Relaxed structures from a DFT study of interstitial H at the (101) twin boundary in monoclinic HfO2

They can include metastable forms and reference structures, such as a clean host or a free molecule. Learned potentials proposed many of the starting structures, and made any amorphous part.

A periodic cell (1 H, 80 Hf and 160 O atoms, charge -1), relaxed in r2SCAN:
241
Lattice="5.1817 7.9432 0 -5.1817 7.9432 0 0 0 33.8204" pbc="T T T"
O -4.507 7.072 1.116
O 0.675 7.072 1.116
O -1.667 4.009 1.185
O -1.668 11.952 1.184
Hf -3.102 5.629 1.258
Hf 2.079 5.629 1.257
O 0.895 3.884 1.436
Hf -2.717 10.129 1.367
Hf 2.466 10.128 1.367
O 0.895 11.828 1.435
O -1.346 8.597 1.525
O 3.836 8.597 1.525
O -3.911 9.14 2.746
O 1.271 9.14 2.746
O -1.635 6.053 2.771
O 3.546 6.054 2.77
Hf -0.095 7.65 2.986
Hf -0.095 15.593 2.987
Hf -0.527 4.218 3.081
Hf -0.527 12.162 3.077
O 1.022 5.838 3.27
O -1.947 10.707 3.298
O 3.236 10.706 3.299
O 1.022 13.782 3.27
O 0.627 3.198 4.421
O -1.588 8.093 4.445
O 3.593 8.092 4.446
O 0.63 11.141 4.418
Hf -3.128 9.71 4.654
Hf 2.058 9.707 4.655
Hf -2.689 6.268 4.767
Hf 2.493 6.267 4.765
O -4.243 7.886 4.939
O 0.939 7.885 4.937
O -1.216 4.88 4.976
O -1.215 12.823 4.972
O 1.375 5.202 6.11
O -1.64 10.148 6.13
O 3.543 10.146 6.134
O 1.377 13.151 6.111
Hf -0.088 11.758 6.345
Hf -0.095 3.813 6.356
Hf -0.535 8.324 6.446
Hf 4.649 8.318 6.455
O 1.019 1.994 6.623
O 1.021 9.939 6.621
O -2.016 6.949 6.667
O 3.164 6.946 6.665
O -1.573 4.257 7.817
O -4.598 7.241 7.785
O 0.582 7.243 7.775
O -1.571 12.2 7.807
Hf -3.114 5.86 8.042
Hf 2.054 5.855 8.031
Hf -2.684 10.372 8.129
Hf 2.503 10.374 8.132
O 0.943 4.035 8.321
O -1.194 8.998 8.342
O 3.988 8.997 8.349
O 0.95 11.982 8.309
O -1.635 6.299 9.512
O 3.545 6.301 9.496
O -3.794 9.288 9.463
O 1.388 9.289 9.463
Hf -0.088 7.905 9.704
Hf 5.093 7.91 9.72
Hf -0.528 12.415 9.808
Hf -0.526 4.47 9.868
O -2.007 3.092 10.027
O 1.023 6.087 9.984
O -2.011 11.04 10.017
O 1.025 14.036 9.998
O 0.614 11.358 11.133
O 0.595 3.402 11.184
O -1.56 8.36 11.162
O 3.608 8.364 11.186
Hf -3.126 9.964 11.395
Hf 2.067 9.951 11.397
Hf -2.672 6.532 11.515
Hf 2.515 6.502 11.485
O -4.247 8.144 11.677
O 0.959 8.128 11.675
O -1.212 13.037 11.695
O -1.247 5.118 11.752
O 1.363 5.498 12.82
O -1.626 10.399 12.846
O -1.61 2.48 12.857
O 1.338 13.45 12.864
Hf -0.524 8.594 13.138
Hf -0.054 11.988 13.064
Hf -0.111 4.035 13.191
Hf 4.652 8.6 13.198
O 3.298 7.085 13.339
O 1.063 10.199 13.335
O 1.059 2.201 13.366
O -2.016 7.247 13.381
O 0.628 7.561 14.543
O -4.505 7.673 14.601
O -1.519 12.374 14.591
O -1.535 4.809 14.684
Hf 2.076 6.15 14.694
Hf -3.12 6.121 14.79
Hf -2.681 10.599 14.863
Hf 2.715 10.747 14.853
O 1.146 4.315 14.962
O -1.174 9.263 15.048
O 3.699 8.961 15.079
O 0.991 12.188 15.061
H 0.412 10.26 15.66
O 3.544 6.53 16.188
O -1.961 7.064 16.235
O 1.085 9.797 16.179
O 0.977 2.056 16.286
Hf -0.189 7.999 16.395
Hf 5.01 8.143 16.401
Hf -0.218 4.084 16.501
Hf -0.539 12.617 16.515
O 0.984 6.212 16.676
O -1.908 3 16.847
O -1.893 11.047 16.794
O 0.922 14.152 16.755
O -1.289 5.272 17.973
O -4.151 8.327 18.139
O 0.994 8.346 18.123
Hf -2.705 6.696 18.172
Hf 2.404 6.717 18.161
Hf -3.092 10.148 18.246
Hf 1.954 10.249 18.245
O 0.591 11.704 18.239
O -1.478 13.171 18.223
O 3.652 8.356 18.253
O 0.696 3.688 18.389
O -1.535 8.437 18.378
O -1.964 3.196 19.627
O 1.008 6.273 19.678
O -1.878 11.058 19.677
O 0.998 14.18 19.684
Hf -0.529 4.637 19.803
Hf -0.538 12.572 19.9
Hf -0.125 8.106 19.981
Hf 5.069 8.077 19.959
O -1.643 6.459 20.182
O -3.903 9.576 20.217
O 1.239 9.63 20.198
O 3.556 6.508 20.276
O 0.955 4.23 21.345
O 3.911 9.116 21.318
O -1.288 9.078 21.359
O 0.965 12.163 21.374
Hf -2.703 10.528 21.541
Hf 2.489 10.543 21.542
Hf -3.116 6.032 21.655
Hf 2.06 6.041 21.662
O -1.571 4.402 21.842
O -4.56 7.456 21.879
O 0.618 7.46 21.884
O -1.57 12.345 21.86
O -1.986 7.068 23.034
O 3.184 7.091 23.043
O 1.004 2.166 23.053
O 1.011 10.101 23.052
Hf -0.541 8.481 23.248
Hf 4.645 8.486 23.23
Hf -0.099 3.98 23.328
Hf -0.096 11.916 23.347
O 3.534 10.301 23.541
O 1.373 5.363 23.583
O -1.647 10.299 23.554
O 1.369 13.309 23.581
O -1.215 5.038 24.702
O -4.24 8.043 24.726
O 0.944 8.041 24.736
O -1.214 12.984 24.707
Hf -2.687 6.426 24.931
Hf 2.496 6.43 24.933
Hf -3.132 9.868 25.023
Hf 2.057 9.863 25.023
O -1.578 8.251 25.239
O 3.606 8.258 25.241
O 0.579 3.309 25.262
O 0.581 11.249 25.267
O 1.013 5.991 26.426
O -2.014 10.936 26.388
O 3.168 10.935 26.387
O 1.013 13.934 26.424
Hf -0.538 4.373 26.608
Hf -0.539 12.317 26.613
Hf -0.095 7.81 26.714
Hf 5.087 7.811 26.712
O -1.645 6.193 26.917
O 3.537 6.195 26.919
O -3.812 9.203 26.937
O 1.37 9.203 26.939
O 0.937 3.933 28.109
O -1.227 8.863 28.08
O 3.957 8.864 28.08
O 0.937 11.877 28.109
Hf -2.691 10.258 28.297
Hf 2.491 10.257 28.297
Hf -3.128 5.756 28.407
Hf 2.052 5.756 28.408
O -1.59 4.135 28.606
O -4.555 7.189 28.63
O 0.626 7.189 28.631
O -1.59 12.079 28.606
O 1.018 1.881 29.777
O -1.943 6.744 29.755
O 3.239 6.744 29.755
O 1.018 9.824 29.777
Hf -0.529 8.204 29.986
Hf 4.653 8.204 29.985
Hf -0.097 3.691 30.075
Hf -0.096 11.634 30.076
O 1.273 5.179 30.305
O -1.638 10.034 30.282
O 3.544 10.034 30.282
O 1.273 13.122 30.305
O -1.345 4.63 31.527
O -1.345 12.573 31.527
O -4.283 7.861 31.607
O 0.899 7.862 31.607
Hf -2.714 6.162 31.696
Hf 2.468 6.162 31.696
Hf -3.102 9.607 31.807
Hf 2.08 9.607 31.808
O 0.673 3.106 31.937
O -1.664 7.985 31.872
O 3.517 7.985 31.872
O 0.674 11.049 31.937
O 1.229 5.359 33.129
O 1.229 13.302 33.129
O -1.568 10.159 33.245
O 3.614 10.159 33.246
Hf -0.444 4.181 33.313
Hf -0.444 12.125 33.313
O -1.565 6.183 33.627
O 3.617 6.183 33.627
Hf -0.443 8.149 33.572
Hf 4.739 8.148 33.572
O -3.953 9.326 33.743
O 1.229 9.326 33.743

A periodic cell (80 Hf and 160 O atoms), relaxed in r2SCAN:
240
Lattice="5.1817 7.9432 0 -5.1817 7.9432 0 0 0 33.8204" pbc="T T T"
O -4.51 7.076 1.116
O 0.672 7.076 1.116
O -1.668 4.013 1.184
Hf -3.104 5.633 1.248
Hf 2.078 5.633 1.248
O -1.667 11.956 1.184
O 0.895 3.888 1.438
Hf -2.716 10.132 1.36
Hf 2.466 10.132 1.36
O 0.895 11.831 1.438
O -1.347 8.6 1.526
O 3.835 8.6 1.526
O -3.909 9.142 2.747
O 1.272 9.142 2.747
O -1.639 6.057 2.773
O 3.543 6.057 2.773
Hf -0.098 7.654 2.977
Hf -0.098 15.597 2.977
Hf -0.529 4.225 3.068
Hf -0.529 12.168 3.068
O 1.017 5.841 3.272
O -1.946 10.71 3.299
O 3.235 10.71 3.299
O 1.018 13.784 3.272
O 0.621 3.2 4.421
O -1.591 8.096 4.449
O 3.591 8.096 4.449
O 0.621 11.143 4.421
Hf -3.13 9.713 4.642
Hf 2.052 9.713 4.642
Hf -2.692 6.273 4.754
Hf 2.49 6.273 4.753
O -4.246 7.888 4.941
O 0.935 7.888 4.941
O -1.222 4.883 4.975
O -1.222 12.826 4.975
O 1.376 5.205 6.111
O -1.646 10.149 6.136
O 3.536 10.149 6.137
O 1.376 13.149 6.112
Hf -0.097 3.816 6.334
Hf -0.095 11.761 6.333
Hf -0.539 8.327 6.436
Hf 4.642 8.326 6.436
O 1.014 1.994 6.625
O 1.014 9.938 6.625
O -2.021 6.952 6.669
O 3.16 6.951 6.667
O -1.577 4.257 7.818
O -4.613 7.241 7.784
O 0.568 7.242 7.783
O -1.577 12.2 7.816
Hf -3.128 5.865 8.021
Hf 2.051 5.864 8.017
Hf -2.689 10.374 8.114
Hf 2.493 10.373 8.116
O 0.94 4.036 8.316
O 3.98 9 8.349
O 0.943 11.981 8.315
O -1.201 9.001 8.35
O -1.65 6.3 9.509
O 3.533 6.301 9.503
O -3.793 9.284 9.465
O 1.391 9.283 9.467
Hf -0.097 7.912 9.699
Hf 5.086 7.914 9.698
Hf -0.54 4.477 9.801
Hf -0.538 12.418 9.799
O -2.016 3.095 10.026
O 1.01 6.088 9.993
O -2.02 11.04 10.024
O 1.01 14.033 9.999
O 0.586 11.345 11.15
O 0.572 3.401 11.157
O -1.575 8.349 11.186
O 3.612 8.354 11.187
Hf -3.13 9.967 11.381
Hf 2.063 9.958 11.384
Hf -2.691 6.527 11.492
Hf 2.502 6.522 11.474
O -1.246 5.11 11.715
O -4.231 8.141 11.69
O 0.951 8.14 11.684
O -1.232 13.05 11.706
O 1.342 5.491 12.817
O 1.337 13.441 12.849
O -1.66 10.391 12.856
O 3.537 10.387 12.882
Hf -0.115 4.073 13.071
Hf -0.089 12.005 13.06
Hf -0.545 8.588 13.154
Hf 4.648 8.58 13.173
O 0.994 2.248 13.372
O -1.937 7.126 13.386
O 3.257 7.11 13.367
O 1.009 10.189 13.355
O -4.465 7.643 14.598
O 0.661 7.583 14.553
O -1.56 12.367 14.605
O -1.537 4.443 14.678
Hf 2.069 6.121 14.731
Hf -3.078 6.106 14.785
Hf -2.715 10.605 14.882
Hf 2.459 10.601 14.9
O 1.022 4.313 14.968
O -1.283 9.203 15.047
O 0.987 12.23 15.029
O 3.827 9.1 15.058
O 3.552 6.572 16.168
O -1.847 6.917 16.206
O 1.159 9.769 16.243
O 0.942 2.103 16.315
Hf -0.142 8.104 16.39
Hf 5.024 8.121 16.409
Hf -0.495 12.541 16.538
Hf -0.205 4.157 16.655
O 1.001 6.197 16.694
O 0.954 14.144 16.739
O -1.856 3.021 16.828
O -1.911 11.045 16.796
O -1.244 5.28 18.03
O -4.137 8.316 18.118
Hf -2.686 6.699 18.158
Hf 2.419 6.712 18.193
O 0.984 8.306 18.172
O 3.657 8.366 18.24
Hf 1.968 10.204 18.21
O 0.606 11.694 18.225
O -1.433 13.186 18.198
O -1.541 8.445 18.332
Hf -3.073 10.133 18.266
O 0.721 3.713 18.419
O -1.942 3.198 19.618
O 1.023 6.255 19.703
O -1.869 11.065 19.67
O 1.015 14.184 19.67
Hf -0.53 4.642 19.887
Hf -0.518 12.572 19.899
Hf -0.114 8.099 20.002
Hf 5.08 8.079 19.968
O -1.637 6.472 20.186
O -3.889 9.576 20.205
O 1.244 9.64 20.184
O 3.563 6.506 20.257
O 3.914 9.111 21.311
O 0.965 4.221 21.362
O -1.284 9.084 21.355
O 0.975 12.172 21.367
Hf 2.492 10.543 21.529
Hf -2.691 10.534 21.555
Hf -3.114 6.044 21.666
Hf 2.075 6.042 21.676
O -1.562 4.41 21.844
O -4.558 7.462 21.87
O 0.63 7.469 21.884
O -1.561 12.348 21.852
O -1.977 7.075 23.033
O 3.198 7.091 23.041
O 1.016 10.107 23.044
O 1.013 2.163 23.052
Hf 4.65 8.494 23.239
Hf -0.091 3.98 23.349
Hf -0.534 8.49 23.257
Hf -0.087 11.922 23.354
O -1.642 10.305 23.549
O 3.541 10.303 23.534
O 1.38 5.368 23.584
O 1.376 13.318 23.577
O -1.214 5.041 24.703
O -4.235 8.045 24.724
O 0.951 8.045 24.732
O -1.211 12.987 24.704
Hf -2.681 6.433 24.938
Hf 2.502 6.436 24.942
Hf -3.125 9.87 25.03
Hf 2.063 9.869 25.025
O -1.572 8.257 25.236
O 3.612 8.263 25.237
O 0.582 3.311 25.263
O 0.586 11.254 25.262
O 1.017 5.995 26.424
O -2.008 10.939 26.387
O 3.174 10.939 26.385
O 1.017 13.938 26.422
Hf -0.536 4.379 26.616
Hf -0.535 12.322 26.616
Hf -0.089 7.816 26.719
Hf 5.091 7.816 26.716
O -1.641 6.199 26.915
O 3.541 6.199 26.916
O -3.806 9.206 26.936
O 1.375 9.208 26.935
O 0.94 3.936 28.108
O -1.223 8.867 28.079
O 3.959 8.867 28.078
O 0.94 11.88 28.108
Hf -2.688 10.262 28.3
Hf 2.494 10.262 28.298
Hf -3.127 5.76 28.409
Hf 2.055 5.759 28.41
O -1.587 4.14 28.604
O -4.554 7.193 28.629
O 0.629 7.194 28.629
O -1.587 12.083 28.604
O 1.02 1.884 29.777
O -1.94 6.747 29.754
O 3.241 6.747 29.754
O 1.02 9.827 29.777
Hf -0.527 8.208 29.986
Hf 4.654 8.207 29.985
Hf -0.095 3.694 30.075
Hf -0.095 11.638 30.075
O 1.273 5.183 30.303
O -1.637 10.038 30.281
O 3.545 10.038 30.281
O 1.273 13.127 30.303
O -1.346 4.633 31.526
O -1.346 12.576 31.526
O -4.285 7.866 31.609
O 0.897 7.866 31.609
Hf -2.714 6.166 31.694
Hf 2.468 6.166 31.694
Hf -3.102 9.611 31.804
Hf 2.08 9.611 31.804
O 0.673 3.11 31.936
O -1.666 7.989 31.87
O 3.516 7.989 31.87
O 0.674 11.053 31.936
O 1.228 5.362 33.128
O 1.228 13.305 33.128
O -1.567 10.161 33.247
O 3.615 10.161 33.247
Hf -0.445 4.183 33.308
Hf -0.444 12.126 33.308
O -1.567 6.188 33.627
O 3.615 6.188 33.627
Hf -0.444 8.154 33.566
Hf 4.738 8.154 33.566
O -3.954 9.331 33.743
O 1.228 9.331 33.743

A periodic cell (1 H, 80 Hf and 160 O atoms, charge -1), relaxed in r2SCAN:
241
Lattice="5.1817 7.9432 0 -5.1817 7.9432 0 0 0 33.8204" pbc="T T T"
O -3.867 6.045 0.213
O 1.316 6.045 0.214
Hf -2.744 8.01 0.157
Hf 2.438 8.009 0.157
O -1.069 9.183 0.33
O 4.112 9.183 0.33
O -1.628 6.93 1.523
O 3.553 6.93 1.524
O 1.218 3.87 1.591
O 1.218 11.814 1.59
Hf -0.22 5.488 1.662
Hf -0.221 13.432 1.66
Hf 0.166 2.048 1.772
O -1.402 3.741 1.848
Hf 0.166 9.992 1.771
O -1.402 11.684 1.847
O -3.64 8.464 1.935
O 1.541 8.464 1.936
O 1.245 5.918 3.179
O -1.022 8.998 3.155
O 4.16 8.997 3.156
O 1.245 13.862 3.177
Hf -2.393 7.512 3.39
Hf 2.788 7.512 3.392
Hf 2.355 4.085 3.482
Hf 2.355 12.029 3.481
O 0.928 2.637 3.709
O -1.276 5.699 3.68
O 0.928 10.581 3.708
O -1.277 13.641 3.68
O -1.682 3.055 4.83
O -1.683 10.999 4.831
O -3.887 7.963 4.852
O 1.294 7.964 4.854
Hf -0.245 1.63 5.059
Hf -0.246 9.574 5.056
Hf 0.195 6.137 5.17
Hf 0.195 14.081 5.164
O 1.673 4.754 5.386
O -1.362 7.747 5.35
O 3.82 7.746 5.351
O 1.676 12.701 5.384
O 1.24 2.076 6.543
O -0.909 5.061 6.525
O 1.241 10.022 6.54
O -0.913 13.007 6.52
Hf -2.388 3.68 6.747
Hf -2.835 8.196 6.845
Hf 2.345 8.196 6.846
Hf -2.394 11.623 6.751
O -1.28 9.802 7.034
O 3.905 9.799 7.038
O -4.326 6.83 7.075
O 0.86 6.824 7.08
O 1.309 4.132 8.23
O -1.723 7.109 8.188
O 3.443 7.105 8.194
O 1.31 12.082 8.219
Hf -0.238 5.725 8.437
Hf -0.249 13.677 8.422
Hf 0.2 2.303 8.531
Hf 0.203 10.255 8.516
O -1.357 3.894 8.731
O -1.357 11.848 8.731
O -3.486 8.879 8.759
O 1.695 8.885 8.758
O -3.925 6.193 9.896
O 1.246 6.183 9.925
O 4.284 9.142 9.888
O -0.893 9.166 9.868
Hf -2.361 7.795 10.092
Hf 2.78 7.782 10.106
Hf 2.346 4.349 10.22
Hf -2.833 4.351 10.202
O 0.853 2.981 10.448
O -1.28 5.958 10.405
O 0.857 10.93 10.429
O -1.263 13.902 10.409
O -1.741 3.285 11.572
O -3.851 8.255 11.58
O 1.309 8.254 11.604
O -1.733 11.209 11.592
Hf -0.272 1.897 11.792
Hf -0.243 9.843 11.787
Hf 0.276 14.41 11.809
Hf 0.202 6.407 11.903
O 1.662 4.991 12.146
O -1.338 8.013 12.089
O 3.829 7.979 12.113
O 1.606 12.931 12.123
H 3.337 6.094 12.922
O -0.969 5.394 13.236
O -1.124 13.44 13.177
O 1.208 2.33 13.274
O 1.207 10.32 13.278
Hf -2.41 3.966 13.487
Hf -2.497 11.758 13.516
Hf -2.834 8.437 13.573
Hf 2.321 8.521 13.576
O -1.31 2.124 13.779
O -4.248 6.971 13.771
O 0.972 6.997 13.797
O -1.298 10.012 13.79
O -1.63 7.469 15.004
O 3.569 7.507 14.992
O 1.311 4.321 15.114
O 1.323 12.289 15.089
Hf -0.21 5.98 15.191
Hf -0.193 13.962 15.237
Hf 0.16 2.539 15.329
Hf 0.176 10.518 15.308
O -1.284 12.141 15.275
O -1.292 4.165 15.36
O -3.598 9.039 15.426
O 1.572 9.069 15.437
O -4.163 6.817 16.643
O 1.018 6.815 16.621
O 3.813 9.932 16.75
O -1.364 9.951 16.725
Hf -2.467 7.977 16.797
Hf 2.711 7.966 16.794
Hf -2.468 11.943 17.046
Hf -2.465 4.003 17.085
O -1.348 5.957 17.132
O 3.818 5.955 17.125
O 1.017 2.827 17.243
O 1.016 10.8 17.234
O 1.579 5.077 18.425
O 1.59 13.034 18.441
O 3.91 8.135 18.511
O -1.27 8.151 18.508
Hf 0.186 6.532 18.558
Hf 0.182 14.473 18.583
Hf -0.209 2.013 18.683
Hf -0.213 9.973 18.674
O -3.834 8.289 18.767
O 1.348 8.298 18.758
O -1.602 3.535 18.867
O -1.609 11.48 18.853
O 0.963 3.019 20.072
O -1.289 6.095 20.091
O 3.892 6.09 20.093
O 0.962 10.972 20.069
Hf -2.834 4.504 20.301
Hf 2.344 4.498 20.285
Hf -2.399 7.928 20.38
Hf 2.774 7.923 20.378
O -3.953 6.321 20.598
O 1.232 6.319 20.589
O -0.972 9.375 20.623
O 4.211 9.365 20.628
O -3.539 8.961 21.744
O 1.639 8.962 21.742
O -1.344 4.051 21.772
O -1.346 11.995 21.77
Hf 0.198 2.435 21.962
Hf 0.197 10.381 21.961
Hf -0.24 5.875 22.068
Hf -0.246 13.818 22.073
O 1.312 4.267 22.264
O -1.714 7.26 22.297
O 3.462 7.259 22.297
O 1.314 12.211 22.267
O -4.315 6.946 23.434
O 0.867 6.946 23.432
O -1.287 1.996 23.46
O -1.286 9.94 23.459
Hf -2.837 8.328 23.65
Hf 2.344 8.33 23.65
Hf -2.393 3.818 23.755
Hf -2.395 11.761 23.752
O 1.235 2.211 23.951
O -0.912 5.194 23.99
O 1.234 10.155 23.951
O -0.912 13.136 23.991
O 1.682 4.904 25.107
O -1.358 7.884 25.138
O 3.824 7.883 25.138
O 1.682 12.847 25.108
Hf 0.195 6.278 25.338
Hf 0.196 14.221 25.34
Hf -0.246 1.766 25.433
Hf -0.246 9.71 25.432
O -3.874 8.105 25.642
O 1.308 8.105 25.641
O -1.729 3.144 25.673
O -1.73 11.087 25.672
O 0.861 2.852 26.79
O -1.283 5.836 26.83
O 0.861 10.795 26.789
O -1.283 13.779 26.83
Hf 2.344 4.226 27.018
Hf 2.344 12.17 27.019
Hf -2.393 7.658 27.12
Hf 2.788 7.658 27.12
O -3.945 6.049 27.323
O 1.237 6.05 27.323
O -0.921 9.046 27.345
O 4.261 9.046 27.345
O -1.363 3.782 28.515
O -3.517 8.724 28.483
O 1.665 8.724 28.483
O -1.364 11.725 28.515
Hf 0.192 2.168 28.702
Hf 0.192 10.111 28.702
Hf -0.246 5.607 28.813
Hf -0.247 13.55 28.813
O 1.293 3.991 29.011
O -1.68 7.034 29.036
O 3.501 7.034 29.036
O 1.294 11.934 29.011
O -4.249 6.606 30.159
O 0.933 6.606 30.159
O -1.28 9.675 30.184
O 3.901 9.674 30.184
Hf -2.828 8.06 30.39
Hf 2.354 8.06 30.39
Hf -2.395 11.487 30.48
Hf 2.787 11.487 30.48
O 1.244 1.948 30.687
O -1.023 5.029 30.711
O 1.243 9.891 30.687
O -1.023 12.972 30.711
O 1.541 4.492 31.931
O 1.541 12.435 31.931
O -1.4 7.715 32.015
O 3.781 7.715 32.015
Hf 0.167 6.02 32.1
Hf 0.167 13.964 32.1
Hf -0.22 1.519 32.212
Hf -0.22 9.462 32.211
O -1.628 2.96 32.343
O -3.963 7.843 32.276
O 1.219 7.843 32.277
O -1.628 10.903 32.343
O -1.069 5.213 33.536
O -1.07 13.157 33.536
O 1.313 2.075 33.652
Hf 2.438 4.039 33.715
O 1.314 10.018 33.652
Hf 2.438 11.983 33.715

A periodic cell (1 H, 80 Hf and 160 O atoms, charge -1), relaxed in r2SCAN:
241
Lattice="5.1817 7.9432 0 -5.1817 7.9432 0 0 0 33.8204" pbc="T T T"
O -3.917 6.034 0.218
O 1.265 6.034 0.218
Hf -2.793 8 0.153
Hf 2.389 8 0.153
O -1.121 9.176 0.334
O 4.061 9.177 0.334
O -1.677 6.922 1.527
O 3.505 6.922 1.527
O 1.167 3.859 1.593
O 1.167 11.802 1.593
Hf -0.27 5.48 1.658
Hf -0.27 13.423 1.658
Hf 0.117 2.035 1.769
Hf 0.117 9.978 1.769
O -1.452 3.734 1.853
O -3.695 8.447 1.936
O 1.487 8.447 1.937
O -1.452 11.677 1.853
O 1.194 5.904 3.183
O -1.077 8.991 3.158
O 4.105 8.991 3.158
O 1.194 13.848 3.183
Hf -2.447 7.503 3.39
Hf 2.735 7.503 3.389
Hf 2.304 4.073 3.48
Hf 2.303 12.016 3.48
O 0.887 2.616 3.709
O -1.332 5.692 3.684
O 0.886 10.559 3.709
O -1.332 13.635 3.684
O -1.725 3.052 4.832
O -1.726 10.996 4.832
O -3.94 7.945 4.858
O 1.242 7.946 4.858
Hf -0.296 1.62 5.057
Hf -0.297 9.564 5.057
Hf 0.14 6.123 5.169
Hf 0.14 14.066 5.169
O 1.609 4.732 5.385
O -1.414 7.741 5.352
O 3.768 7.74 5.352
O 1.61 12.675 5.385
O 1.187 2.058 6.547
O -0.978 5.062 6.523
O 1.187 10.001 6.545
O -0.977 13.005 6.523
Hf -2.445 11.614 6.752
Hf 2.737 11.613 6.75
Hf -2.888 8.178 6.857
Hf 2.293 8.178 6.853
O -1.336 9.793 7.036
O 3.846 9.793 7.035
O -4.37 6.802 7.078
O 0.812 6.803 7.077
O 1.255 4.113 8.226
O -1.776 7.103 8.197
O 3.406 7.1 8.195
O 1.254 12.055 8.225
Hf -0.299 5.722 8.44
Hf -0.297 13.663 8.441
Hf 0.145 2.285 8.534
Hf 0.143 10.226 8.537
O -1.409 3.896 8.726
O -1.408 11.839 8.727
O 1.628 8.85 8.758
O -3.555 8.85 8.761
O -3.998 6.16 9.917
O 1.185 6.159 9.914
O -0.971 9.147 9.879
O 4.214 9.149 9.875
Hf -2.45 7.77 10.131
Hf 2.737 7.769 10.12
Hf 2.293 4.335 10.223
Hf 2.289 12.277 10.218
O 0.825 2.943 10.432
O -1.341 5.953 10.405
O 3.844 5.95 10.408
O 0.821 10.887 10.43
O -1.754 3.277 11.56
O -3.925 8.204 11.611
O 1.259 8.215 11.595
O -1.751 11.221 11.569
Hf -0.285 1.874 11.805
Hf -0.296 9.82 11.809
Hf 0.144 6.386 11.912
Hf 0.143 14.332 11.924
O 1.577 4.955 12.119
O -1.399 8.009 12.105
O 3.784 8.005 12.089
O 1.566 12.894 12.119
O -1.058 5.409 13.226
O 1.192 2.304 13.277
O 1.182 10.267 13.268
O -1.055 13.35 13.257
Hf -2.457 3.928 13.473
Hf -2.446 11.875 13.488
Hf -2.878 8.429 13.643
Hf 2.293 8.455 13.579
O -1.339 2.106 13.755
O -4.26 6.953 13.812
O 0.912 6.972 13.791
O -1.339 10.04 13.785
O 1.321 4.298 15.046
O 3.547 7.54 15.001
O -1.657 7.478 15.069
O 1.327 12.193 15.141
Hf -0.279 5.985 15.19
Hf -0.304 13.934 15.217
Hf 0.158 2.542 15.282
O -1.299 4.148 15.302
Hf 0.107 10.451 15.339
O 1.519 9.016 15.428
O -1.296 12.082 15.371
O -3.657 9.041 15.476
O -4.276 6.828 16.637
O 0.947 6.773 16.63
O 3.75 9.969 16.725
Hf 2.639 7.921 16.823
O -1.415 9.932 16.791
Hf -2.569 7.895 16.937
Hf -2.471 3.922 16.983
O -1.408 5.839 17.149
O 3.7 5.996 17.066
Hf -2.515 11.953 17.081
O 0.9 2.969 17.204
O 0.986 10.701 17.259
H 0.621 12.13 18.287
O 1.273 12.843 18.373
O 1.604 5.103 18.458
O -1.229 8.076 18.507
O 3.869 8.174 18.495
Hf 0.14 6.461 18.585
Hf 0.272 14.679 18.612
Hf -0.275 2.077 18.677
Hf -0.284 9.891 18.703
O -1.703 3.598 18.843
O 1.331 8.224 18.76
O -3.902 8.647 18.796
O -1.598 11.503 18.853
O 0.854 3.134 20.093
O -1.286 6.018 20.113
O 3.88 6.128 20.117
O 0.946 10.941 20.069
Hf -2.856 4.502 20.328
Hf 2.331 4.511 20.31
Hf -2.483 7.848 20.268
Hf 2.75 7.923 20.38
O -3.981 6.31 20.615
O 1.212 6.31 20.619
O -1.026 9.359 20.606
O 4.14 9.405 20.62
O -3.61 8.939 21.714
O -1.411 4.046 21.797
O 1.589 8.939 21.752
O -1.378 11.982 21.776
Hf 0.148 10.355 21.936
Hf 0.17 2.425 21.953
Hf -0.278 5.867 22.077
Hf -0.295 13.811 22.064
O 1.281 4.264 22.299
O -1.748 7.245 22.274
O 3.443 7.281 22.316
O 1.265 12.199 22.267
O -4.352 6.926 23.438
O 0.828 6.939 23.45
O -1.326 9.932 23.461
O 3.858 9.937 23.47
Hf -2.873 8.308 23.594
Hf 2.303 8.324 23.651
Hf -2.44 3.805 23.754
Hf -2.435 11.747 23.756
O 1.201 2.193 23.952
O -0.959 5.186 24.003
O 1.192 10.145 23.957
O -0.968 13.138 23.994
O 1.636 4.889 25.121
O -1.404 7.875 25.137
O 3.78 7.877 25.149
O 1.633 12.831 25.116
Hf 0.15 6.267 25.339
Hf 0.153 14.212 25.333
Hf -0.281 1.753 25.423
Hf -0.293 9.695 25.423
O -3.922 8.092 25.646
O -1.766 3.136 25.681
O 1.262 8.098 25.656
O -1.764 11.082 25.681
O 0.819 2.837 26.796
O -1.331 5.83 26.838
O 0.816 10.779 26.796
O -1.329 13.774 26.839
Hf 2.298 4.215 27.016
Hf 2.297 12.153 27.014
Hf -2.443 7.649 27.108
Hf 2.745 7.65 27.118
O 1.192 6.038 27.333
O -0.975 9.038 27.347
O 1.193 13.979 27.33
O 4.21 9.041 27.35
O -1.41 3.775 28.523
O -3.567 8.709 28.488
O 1.616 8.709 28.491
O -1.41 11.717 28.523
Hf 0.145 2.156 28.698
Hf 0.143 10.097 28.697
Hf -0.296 5.598 28.81
Hf -0.293 13.539 28.81
O 1.245 3.98 29.018
O -1.721 7.03 29.04
O 3.463 7.03 29.044
O 1.244 11.921 29.017
O -4.294 6.589 30.165
O 0.887 6.59 30.166
O -1.327 9.666 30.19
O 3.854 9.667 30.191
Hf -2.876 8.046 30.384
Hf 2.305 8.046 30.388
Hf -2.444 11.477 30.478
Hf 2.737 11.476 30.478
O 1.197 1.936 30.692
O -1.079 5.024 30.717
O 1.197 9.879 30.694
O -1.078 12.967 30.716
O 1.487 4.477 31.938
O 1.487 12.42 31.938
O -1.453 7.708 32.023
O 3.728 7.708 32.024
Hf 0.116 6.008 32.099
Hf 0.117 13.951 32.099
Hf -0.269 1.509 32.208
Hf -0.27 9.452 32.208
O -1.675 2.952 32.347
O -4.016 7.832 32.28
O 1.166 7.831 32.281
O -1.675 10.895 32.347
O -1.121 5.204 33.541
O -1.121 13.147 33.54
O 1.267 2.061 33.657
Hf 2.389 4.027 33.714
O 1.267 10.004 33.658
Hf 2.389 11.969 33.714
